Relaxed structures from a DFT study of interstitial Ti at the 90° Shockley partial in Ge (Fd-3m)

They can include metastable forms and reference structures, such as a clean host or a free molecule. Learned potentials proposed many of the starting structures, and made any amorphous part.

The defect in the dipole's cell (Ge576Ti, charge +2), relaxed in r2SCAN:
577
Lattice="19.6782 -19.7375 0.0104 21.9969 19.7375 -0.0297 0 0 16.0607" pbc="T T T"
Ge 20.5 -16.861 0.015
Ge 22.783 -16.018 0.016
Ge 15.689 -13.622 0.006
Ge 22.691 -13.555 0.011
Ge 18.019 -12.776 0.009
Ge 24.972 -12.685 0.01
Ge 11 -10.314 0.014
Ge 18.002 -10.301 0.01
Ge 24.955 -10.236 0.009
Ge 20.329 -9.471 0.009
Ge 20.371 -7.003 0.014
Ge 27.298 -6.964 0.005
Ge 15.732 -6.177 0.006
Ge 22.697 -6.172 0.011
Ge 29.611 -6.158 0.021
Ge 8.623 -6.147 0.01
Ge 36.404 -3.886 0.041
Ge 8.543 -3.669 0.001
Ge 15.839 -3.704 0.01
Ge 22.811 -3.71 0.017
Ge 3.85 -2.878 0.021
Ge 18.211 -2.894 0.011
Ge 25.138 -2.875 0.015
Ge 18.519 -0.439 0.019
Ge 25.365 -0.416 0.022
Ge 1.156 0.411 0.036
Ge 20.85 0.404 0.004
Ge 27.696 0.413 0.004
Ge 35.42 2.713 0.012
Ge 7.67 2.92 -0.001
Ge 21.14 2.859 0.011
Ge 28.105 2.856 0.005
Ge 14.354 3.013 0.023
Ge 30.514 3.626 0.047
Ge 23.479 3.7 0.012
Ge 16.657 3.752 0.011
Ge 30.595 6.115 0.021
Ge 16.721 6.189 0.012
Ge 23.603 6.163 0.007
Ge 32.956 6.909 0.009
Ge 19.029 6.986 0.005
Ge 25.939 6.984 0.009
Ge 19.061 9.433 0.006
Ge 12.161 9.464 -0.012
Ge 25.983 9.452 0.001
Ge 14.466 10.246 0.021
Ge 21.361 10.268 -0.003
Ge 28.314 10.269 0.008
Ge 14.45 12.679 0.047
Ge 21.335 12.727 -0.007
Ge 28.298 12.746 -0.005
Ge 16.761 13.434 0.006
Ge 23.638 13.558 -0.01
Ge 23.546 16.02 -0.013
Ge 18.939 16.818 -0.018
Ge 29.707 -3.7 0.054
Ge 32.017 -2.885 0.139
Ge 3.515 -0.413 0.087
Ge 7.957 0.45 0.075
Ge 13.925 0.634 0.284
Ge 32.66 -0.513 0.594
Ge 11.604 0.646 1.313
Ge 11.036 2.999 1.847
Ge 12.205 -6.095 1.945
Ge 12.244 -3.588 1.879
Ge 34.833 -0.685 1.881
Ge 8.715 7.074 1.943
Ge 17.004 -16.883 2.005
Ge 19.308 -16.032 2.01
Ge 19.215 -13.571 2.014
Ge 26.121 -13.519 2.002
Ge 14.485 -12.823 2.017
Ge 21.522 -12.741 2.014
Ge 14.494 -10.321 2.009
Ge 21.496 -10.28 2.014
Ge 28.38 -10.238 1.988
Ge 16.832 -9.483 2.02
Ge 30.696 -9.486 2.006
Ge 9.837 -9.446 2.026
Ge 23.802 -9.441 2.016
Ge 30.699 -7.065 2.013
Ge 16.875 -7 2.026
Ge 23.841 -6.986 2.018
Ge 9.852 -6.935 2.012
Ge 19.219 -6.185 2.023
Ge 26.152 -6.164 2.01
Ge 5.051 -3.685 2.034
Ge 19.331 -3.715 2.032
Ge 26.255 -3.709 2.017
Ge 35.28 -3.068 2.04
Ge 21.677 -2.886 2.024
Ge 28.568 -2.901 2.046
Ge 7.374 -2.827 2.045
Ge 14.686 -2.828 1.995
Ge 21.912 -0.425 2.036
Ge 28.804 -0.438 1.987
Ge 24.248 0.42 2.02
Ge 39.368 0.395 1.969
Ge 4.262 2.889 2.016
Ge 17.712 2.866 2.024
Ge 24.615 2.871 2.023
Ge 34.119 3.49 2.016
Ge 20.031 3.688 2.022
Ge 26.993 3.684 2.035
Ge 6.508 3.772 1.984
Ge 13.267 3.893 2.003
Ge 34.142 6.02 1.996
Ge 20.146 6.147 2.015
Ge 27.1 6.157 2.019
Ge 13.295 6.3 2.015
Ge 29.461 6.945 2.047
Ge 15.608 7.023 2.018
Ge 22.461 6.986 2.013
Ge 29.499 9.442 2.017
Ge 15.617 9.451 2.025
Ge 22.507 9.45 2.01
Ge 17.922 10.24 2.02
Ge 24.825 10.281 2.007
Ge 17.899 12.676 2.026
Ge 24.81 12.749 2.002
Ge 20.175 13.541 2
Ge 27.129 13.584 2.002
Ge 20.083 15.998 1.995
Ge 22.36 16.84 1.992
Ge 22.025 19.302 1.99
Ge 32.99 -6.274 2.086
Ge 32.993 -3.849 2.139
Ge 15.177 -0.394 2.094
Ge 4.685 0.437 2.091
Ge 17.49 0.408 2.051
Ge 31.655 2.745 2.082
Ge 7.096 -0.354 2.201
Ge 31.137 0.315 2.329
Ge 11.744 -0.362 3.613
Ge 11.143 -2.772 3.914
Ge 35.866 0.335 3.882
Ge 9.885 3.857 3.869
Ge 9.868 6.283 3.929
Ge 20.491 -16.857 4.023
Ge 22.777 -16.016 4.028
Ge 15.719 -13.596 4.018
Ge 22.679 -13.56 4.023
Ge 18.039 -12.761 4.022
Ge 24.97 -12.728 4.019
Ge 11.006 -10.316 4.026
Ge 18.018 -10.292 4.023
Ge 24.937 -10.28 4.02
Ge 20.34 -9.467 4.022
Ge 27.233 -9.461 4.004
Ge 13.334 -9.444 4.009
Ge 20.381 -7.002 4.025
Ge 27.244 -7.03 4.018
Ge 13.356 -6.938 3.988
Ge 29.555 -6.296 4.016
Ge 22.702 -6.17 4.024
Ge 8.695 -6.06 4.032
Ge 15.717 -6.145 4.032
Ge 29.592 -3.888 4.031
Ge 15.794 -3.663 4.043
Ge 22.816 -3.709 4.026
Ge 8.686 -3.538 4.025
Ge 3.823 -2.882 4.029
Ge 18.187 -2.878 4.042
Ge 25.138 -2.881 4.021
Ge 38.243 -0.454 3.956
Ge 3.481 -0.418 4.034
Ge 25.359 -0.421 4.012
Ge 1.149 0.418 4.008
Ge 27.681 0.38 3.977
Ge 28.145 2.819 4.045
Ge 35.484 2.795 3.985
Ge 14.285 2.903 3.989
Ge 21.146 2.86 4.032
Ge 7.618 3.021 4.019
Ge 16.598 3.696 4.024
Ge 23.484 3.702 4.028
Ge 37.797 3.672 3.984
Ge 16.697 6.15 4.024
Ge 23.611 6.17 4.021
Ge 32.987 6.911 4.011
Ge 19.009 6.958 4.022
Ge 25.947 6.998 4.019
Ge 12.159 7.072 4.021
Ge 19.051 9.408 4.021
Ge 12.156 9.492 4.025
Ge 26.002 9.474 4.012
Ge 14.474 10.238 4.038
Ge 21.348 10.26 4.015
Ge 28.339 10.309 4.013
Ge 21.326 12.721 4.008
Ge 28.348 12.802 4.005
Ge 16.749 13.482 4.036
Ge 23.627 13.552 4.006
Ge 23.528 16.013 3.999
Ge 18.934 16.826 4.003
Ge 36.377 -3.82 4.061
Ge 18.479 -0.422 4.112
Ge 14.035 0.439 4.074
Ge 20.837 0.405 4.074
Ge 30.585 3.58 4.122
Ge 30.629 6.084 4.069
Ge 14.464 12.661 4.062
Ge 31.832 -3.007 4.157
Ge 8.059 0.634 4.3
Ge 31.26 -0.65 4.649
Ge 10.366 0.639 5.346
Ge 28.957 -0.628 5.78
Ge 10.919 2.984 5.877
Ge 17.011 -16.877 6.029
Ge 19.314 -16.036 6.036
Ge 19.215 -13.573 6.035
Ge 26.116 -13.505 6.043
Ge 14.547 -12.754 6.026
Ge 21.521 -12.747 6.035
Ge 14.527 -10.275 6.015
Ge 21.491 -10.285 6.035
Ge 28.385 -10.251 6.008
Ge 9.841 -9.451 6.036
Ge 16.859 -9.458 6.029
Ge 23.795 -9.457 6.028
Ge 30.688 -9.457 6.041
Ge 16.896 -6.987 6.029
Ge 23.826 -7.005 6.034
Ge 30.69 -7.034 6.048
Ge 9.853 -6.945 6.035
Ge 19.238 -6.177 6.033
Ge 26.132 -6.196 6.026
Ge 12.201 -6.102 6.013
Ge 26.206 -3.756 6.033
Ge 5.035 -3.699 6.025
Ge 19.354 -3.713 6.037
Ge 12.231 -3.598 5.989
Ge 28.511 -3.008 6.017
Ge 21.702 -2.882 6.037
Ge 35.198 -2.943 6.021
Ge 7.339 -2.821 6.02
Ge 34.948 -0.467 5.963
Ge 24.327 0.418 6.042
Ge 39.389 0.4 5.958
Ge 4.259 2.902 6.028
Ge 17.69 2.861 6.039
Ge 24.625 2.875 6.033
Ge 13.228 3.742 6.007
Ge 20.018 3.679 6.032
Ge 26.991 3.691 6.025
Ge 34.305 3.65 6.021
Ge 6.513 3.794 6.045
Ge 20.141 6.139 6.029
Ge 34.226 6.128 6.01
Ge 13.262 6.19 6.016
Ge 27.102 6.163 6.025
Ge 15.574 6.975 6.03
Ge 22.456 6.981 6.024
Ge 29.453 6.978 6.036
Ge 8.728 7.051 5.964
Ge 15.603 9.413 6.04
Ge 22.506 9.445 6.019
Ge 29.496 9.463 6.021
Ge 17.91 10.218 6.026
Ge 24.822 10.274 6.016
Ge 17.897 12.658 6.023
Ge 24.805 12.741 6.01
Ge 20.172 13.539 6.014
Ge 27.121 13.573 6.007
Ge 20.092 16 6.008
Ge 22.37 16.845 6.009
Ge 22.067 19.315 5.996
Ge 32.997 -6.275 6.074
Ge 32.973 -3.854 6.122
Ge 14.64 -2.826 6.076
Ge 6.814 -0.382 6.126
Ge 21.992 -0.427 6.054
Ge 4.512 0.433 6.064
Ge 17.307 0.416 6.118
Ge 31.979 2.792 6.097
Ge 14.886 -0.357 6.218
Ge 32.657 0.378 6.332
Ge 10.233 -0.392 7.623
Ge 10.867 -2.805 7.92
Ge 27.975 0.354 7.895
Ge 9.885 3.844 7.918
Ge 20.497 -16.858 8.048
Ge 22.781 -16.019 8.049
Ge 15.726 -13.581 8.04
Ge 22.688 -13.556 8.044
Ge 18.044 -12.748 8.045
Ge 24.969 -12.69 8.043
Ge 11.011 -10.306 8.045
Ge 18.02 -10.278 8.043
Ge 24.948 -10.243 8.041
Ge 13.347 -9.465 8.025
Ge 20.343 -9.456 8.043
Ge 27.252 -9.424 8.017
Ge 13.385 -6.976 8.005
Ge 20.384 -6.99 8.047
Ge 27.282 -6.981 8.035
Ge 15.739 -6.17 8.039
Ge 22.71 -6.164 8.045
Ge 8.625 -6.145 8.039
Ge 36.36 -3.817 7.995
Ge 8.544 -3.667 8.031
Ge 15.844 -3.699 8.043
Ge 18.217 -2.89 8.045
Ge 25.162 -2.87 8.043
Ge 38.356 -0.451 7.987
Ge 25.543 -0.423 7.987
Ge 20.864 0.403 8.042
Ge 36.043 0.351 7.971
Ge 28.199 2.827 7.987
Ge 35.515 2.791 8.032
Ge 7.666 2.921 8.029
Ge 21.14 2.858 8.039
Ge 30.606 3.61 8.016
Ge 23.476 3.699 8.03
Ge 37.816 3.687 8.023
Ge 16.651 3.754 8.043
Ge 30.639 6.107 8.017
Ge 16.718 6.19 8.042
Ge 23.602 6.163 8.032
Ge 9.86 6.269 7.974
Ge 32.995 6.925 8.014
Ge 12.159 7.045 8.019
Ge 19.028 6.979 8.034
Ge 25.936 6.986 8.024
Ge 19.064 9.423 8.03
Ge 12.157 9.471 8.028
Ge 25.983 9.455 8.025
Ge 14.471 10.235 8.046
Ge 21.361 10.269 8.026
Ge 28.311 10.283 8.022
Ge 21.339 12.728 8.019
Ge 28.298 12.756 8.018
Ge 16.746 13.482 8.009
Ge 23.641 13.561 8.019
Ge 23.552 16.023 8.015
Ge 18.928 16.818 8.007
Ge 29.591 -6.184 8.055
Ge 22.828 -3.699 8.051
Ge 29.643 -3.737 8.059
Ge 3.856 -2.875 8.05
Ge 3.522 -0.41 8.114
Ge 18.528 -0.436 8.055
Ge 1.167 0.415 8.062
Ge 7.955 0.45 8.104
Ge 14.35 3.013 8.055
Ge 14.457 12.662 8.064
Ge 31.96 -2.998 8.167
Ge 13.919 0.634 8.317
Ge 32.488 -0.629 8.58
Ge 11.6 0.646 9.346
Ge 34.767 -0.67 9.787
Ge 12.244 -3.586 9.911
Ge 11.034 2.999 9.879
Ge 26.121 -13.517 10.036
Ge 14.495 -12.812 10.047
Ge 14.5 -10.313 10.041
Ge 21.503 -10.274 10.049
Ge 28.379 -10.234 10.024
Ge 30.689 -9.472 10.048
Ge 9.838 -9.441 10.05
Ge 9.853 -6.931 10.043
Ge 26.164 -6.152 10.046
Ge 12.206 -6.092 9.977
Ge 35.254 -3.057 10.015
Ge 14.686 -2.827 10.026
Ge 21.985 -0.425 10.045
Ge 28.878 -0.436 10.033
Ge 24.361 0.407 9.998
Ge 39.413 0.399 9.999
Ge 4.263 2.89 10.049
Ge 24.631 2.866 10.023
Ge 34.152 3.503 10.025
Ge 20.031 3.688 10.048
Ge 27.003 3.671 9.992
Ge 6.508 3.774 10.016
Ge 13.264 3.893 10.035
Ge 34.156 6.029 10.018
Ge 20.146 6.146 10.044
Ge 27.107 6.15 10.017
Ge 13.294 6.299 10.047
Ge 22.461 6.986 10.039
Ge 29.457 6.973 10.016
Ge 8.714 7.077 9.978
Ge 22.508 9.45 10.037
Ge 29.495 9.461 10.021
Ge 17.922 10.238 10.03
Ge 24.826 10.28 10.032
Ge 17.901 12.673 10.012
Ge 24.811 12.748 10.031
Ge 20.178 13.536 10.024
Ge 27.129 13.584 10.031
Ge 20.088 15.99 10.009
Ge 22.364 16.838 10.016
Ge 22.054 19.303 10.021
Ge 17.028 -16.881 10.051
Ge 19.324 -16.027 10.059
Ge 19.222 -13.566 10.052
Ge 21.528 -12.736 10.051
Ge 16.838 -9.477 10.053
Ge 23.808 -9.434 10.051
Ge 16.881 -6.995 10.059
Ge 23.852 -6.978 10.053
Ge 30.692 -7.046 10.06
Ge 33 -6.318 10.102
Ge 19.227 -6.179 10.056
Ge 5.052 -3.685 10.065
Ge 19.343 -3.709 10.065
Ge 26.274 -3.696 10.055
Ge 21.696 -2.881 10.057
Ge 28.593 -2.886 10.079
Ge 7.374 -2.827 10.076
Ge 15.175 -0.393 10.124
Ge 4.686 0.437 10.123
Ge 17.488 0.411 10.08
Ge 31.685 2.789 10.072
Ge 17.711 2.869 10.053
Ge 15.607 7.022 10.05
Ge 15.617 9.45 10.056
Ge 33.005 -3.911 10.16
Ge 7.097 -0.354 10.232
Ge 31.18 0.379 10.332
Ge 11.742 -0.362 11.645
Ge 11.141 -2.772 11.945
Ge 35.835 0.231 11.885
Ge 9.885 3.857 11.901
Ge 15.698 -13.631 12.047
Ge 13.329 -9.446 12.038
Ge 27.257 -9.414 12.038
Ge 13.355 -6.939 12.02
Ge 36.416 -3.868 12.004
Ge 38.257 -0.459 11.957
Ge 25.402 -0.409 12.048
Ge 1.162 0.418 12.044
Ge 27.731 0.429 12.002
Ge 35.435 2.712 12.013
Ge 14.287 2.902 12.018
Ge 28.095 2.876 12.042
Ge 37.765 3.629 12.026
Ge 23.496 3.696 12.036
Ge 30.475 3.701 12.015
Ge 23.615 6.165 12.042
Ge 9.869 6.282 11.96
Ge 32.963 6.912 12.013
Ge 19.01 6.962 12.048
Ge 25.954 6.988 12.03
Ge 19.049 9.413 12.043
Ge 26.003 9.467 12.034
Ge 21.35 10.257 12.044
Ge 28.339 10.303 12.036
Ge 21.326 12.717 12.036
Ge 28.346 12.797 12.034
Ge 16.763 13.446 12.025
Ge 23.627 13.548 12.035
Ge 23.525 16.008 12.028
Ge 18.955 16.824 12.017
Ge 20.507 -16.855 12.062
Ge 22.79 -16.007 12.065
Ge 22.691 -13.549 12.057
Ge 18.024 -12.777 12.057
Ge 24.982 -12.708 12.053
Ge 11.001 -10.311 12.058
Ge 18.011 -10.304 12.055
Ge 24.959 -10.252 12.053
Ge 20.336 -9.471 12.056
Ge 20.384 -7.004 12.058
Ge 27.294 -6.966 12.054
Ge 22.708 -6.165 12.058
Ge 29.606 -6.169 12.064
Ge 8.693 -6.061 12.062
Ge 15.716 -6.146 12.062
Ge 15.795 -3.663 12.073
Ge 22.831 -3.703 12.063
Ge 29.716 -3.717 12.077
Ge 8.684 -3.538 12.057
Ge 3.821 -2.886 12.062
Ge 18.188 -2.877 12.069
Ge 25.162 -2.868 12.059
Ge 3.488 -0.421 12.069
Ge 18.495 -0.421 12.127
Ge 14.034 0.438 12.103
Ge 20.863 0.404 12.074
Ge 21.154 2.86 12.053
Ge 7.619 3.021 12.05
Ge 16.6 3.699 12.055
Ge 16.698 6.152 12.056
Ge 30.587 6.165 12.05
Ge 12.159 7.072 12.052
Ge 12.157 9.492 12.056
Ge 14.475 10.235 12.073
Ge 14.466 12.656 12.095
Ge 32.009 -2.869 12.152
Ge 32.462 -0.414 12.271
Ge 8.057 0.633 12.334
Ge 10.364 0.638 13.378
Ge 34.992 -0.839 13.932
Ge 10.92 2.982 13.907
Ge 14.492 -10.319 14.044
Ge 28.387 -10.246 14.037
Ge 12.198 -6.103 14.043
Ge 12.23 -3.598 14.019
Ge 28.71 -0.482 14.048
Ge 39.389 0.385 13.97
Ge 31.594 2.842 14.018
Ge 34.156 3.557 14.014
Ge 13.23 3.739 14.036
Ge 34.129 6.082 14.042
Ge 13.265 6.185 14.044
Ge 8.729 7.055 13.993
Ge 22.507 9.441 14.05
Ge 24.826 10.266 14.045
Ge 17.897 12.657 14.045
Ge 24.804 12.734 14.04
Ge 20.173 13.533 14.045
Ge 27.12 13.564 14.04
Ge 20.088 15.992 14.035
Ge 22.366 16.839 14.039
Ge 22.069 19.309 14.026
Ge 17.01 -16.898 14.051
Ge 19.312 -16.04 14.068
Ge 19.213 -13.578 14.065
Ge 26.12 -13.503 14.073
Ge 14.495 -12.821 14.052
Ge 21.521 -12.743 14.065
Ge 21.497 -10.28 14.065
Ge 9.833 -9.453 14.067
Ge 16.834 -9.489 14.058
Ge 30.686 -9.452 14.067
Ge 23.804 -9.442 14.059
Ge 16.881 -7.009 14.058
Ge 23.844 -6.985 14.066
Ge 30.693 -7.027 14.076
Ge 9.85 -6.945 14.066
Ge 32.992 -6.27 14.109
Ge 19.226 -6.19 14.061
Ge 26.156 -6.158 14.061
Ge 5.033 -3.707 14.059
Ge 19.345 -3.723 14.064
Ge 26.258 -3.709 14.073
Ge 35.306 -3.207 14.051
Ge 21.693 -2.886 14.064
Ge 28.586 -2.933 14.085
Ge 7.336 -2.823 14.052
Ge 14.64 -2.826 14.105
Ge 21.975 -0.429 14.071
Ge 4.512 0.432 14.101
Ge 17.315 0.416 14.137
Ge 24.301 0.423 14.058
Ge 4.267 2.902 14.061
Ge 17.698 2.861 14.066
Ge 24.606 2.878 14.061
Ge 20.028 3.681 14.057
Ge 26.964 3.707 14.058
Ge 6.518 3.796 14.077
Ge 20.144 6.144 14.057
Ge 27.089 6.174 14.055
Ge 15.575 6.977 14.064
Ge 22.464 6.976 14.051
Ge 29.439 6.982 14.071
Ge 15.602 9.417 14.077
Ge 29.488 9.464 14.055
Ge 17.911 10.218 14.053
Ge 32.988 -3.847 14.157
Ge 6.813 -0.384 14.161
Ge 14.892 -0.357 14.242
Ge 31.017 0.238 14.238
Ti 33.337 0.879 14.495
Ge 10.234 -0.393 15.655
Ge 9.887 3.844 15.947
Ge 27.259 -9.412 16.045
Ge 13.379 -6.984 16.032
Ge 10.866 -2.807 15.951
Ge 38.33 -0.451 15.987
Ge 35.965 0.254 16
Ge 37.761 3.636 16.019
Ge 9.862 6.268 16.002
Ge 12.162 7.04 16.044
Ge 13.336 -9.477 16.055
